Computed values

CHfSiW (space group No. 160), ε_biax = -1.6% in the (0001) plane by PET-MAD-S 1.6 (machine-learned potential) → strain energy 6.564 meV per atom, avg. in-plane stress (+ = tension) -4.622 GPa
MoNSiW (space group No. 25) by PBEsol → ΔEf -0.23 eV/atom
Se4SnTi, nanosheet by HSE03 → calculated bandgap energy 0.00 eV
BaK2S2 (space group No. 164) by PBEsol → ΔEf -1.46 eV/atom
WSSe, sheet, +0.75% biaxial strain in its plane by Stillinger-Weber (force field) → strain energy 1.585 meV per atom, mean in-plane 2D stress (positive = tensile) 1.110 N/m
ClFeO (space group No. 13), under uniaxial strain of +0.5% in the [100] direction by LDA → net magnetization 0.00 μ_B/atom
CoFe2Ni2Pt5 (space group No. 99), ε_biax = +1% in the (100) plane by PET-OMat-S (machine-learned potential) → strain energy 3.159 meV per atom, avg. in-plane stress (+ = tension) 3.663 GPa
Al2CoGeNi2 (space group No. 99), under uniaxial strain of -1.2% in the [110] direction by PET-OMat-S (machine-learned potential) → atomic volume 12.1 Å³/atom
ordered Si0.5Ge0.5 (space group No. 8) by Tersoff (force field) → atomic volume 21.3 Å³/atom
AlCo2Cu (space group No. 123) by PW91 (remark: doubtful) → average Fermi velocity 1.939 10⁵ m/s
Co2F7Li (space group No. 15) by PBE+U → atomic volume 11.4 Å³/atom
AsBrW (space group No. 156) by MACE-MPA-0 (machine-learned potential) (remark: doubtful: it includes the strain energy of another functional's geometry) → ΔEf 0.15 eV/atom
Fe3LaSi2 (space group No. 191) by PET-OMat-S (machine-learned potential) (remark: not the ground state) → ΔEf -0.43 eV/atom
Al7As3Sb4 (space group No. 8) by PET-OMAD-S (machine-learned potential) → atomic volume 26.3 Å³/atom
NaCl-type CaTe by revPBE (remark: without LO-TO splitting) → highest optical phonon frequency at Γ 141 cm-1
MgSiN2 (space group R3m), +3% biaxial strain in the (0001) plane, other dimensions held by rSCAN → strain energy 24.65 meV per atom, avg. in-plane stress (+ = tension) 11.60 GPa